First-principles data

Within r2SCAN+rVV10, the reaction Hf-O + H2 → Hf-H + H-O of one molecule with one Hf-O bond in non-crystalline Hf2Si2O5N2 (at one 1.96 Å bond picked for a low transition state, with the attacked Hf bonded to 4 O and 2 N, and the leaving O to 1 Si and 1 Hf at an angle of 131° to the bond, in the product) (remark: a learned potential made the glass; other bonds change too; the attacked bond doesn't fully break) is found to have a d(Hf–O) between the attacked and leaving atoms of 2.16 Å, a distance between the attacked Hf and the attacking H of the molecule of 2.10 Å, a H(attacking)–H(transferred) distance of 3.35 Å and a separation between the departing oxygen and the hydrogen being transferred of 1.00 Å.